## bare Rh(111) slab, O atom (in Cl2MoO; bonded to Mo, and to Rh of the surface) of reacted MoOCl4 (split into Cl2MoO (on Rh) and 2 × Cl (on Rh)), adsorbed at a surface density of 1.01 × 10¹⁴ per cm²
PBEsol ΔSCF on r2SCAN+rVV10 geometries results
remark: not checked against measurements; other products may be lower
ΔBE(O 1s) vs. O bonded to Mo in MoOCl4(g) (adsorbate-free surface work function Φ added): -3.37 eV